Calculations on orthorhombic Cu(IO₃)(OH) (space group Pnma) with r2SCAN+rVV10 yield an abs(CQ) for H of 0.234 MHz, a highest-frequency H NQR line of 0.179 MHz, an EFG Vzz (I) of -53.9 ×10²¹ V/m², a ηQ(I) of 0.16, an abs(CQ) for I of 897 MHz and a highest-frequency I NQR line of 268 MHz.
With r2SCAN+rVV10, we obtain for orthorhombic RbCuUTe₃ (space group Cmcm) an abs(CQ) for Cu of 2.37 MHz and a highest-frequency Cu NQR line of 1.19 MHz.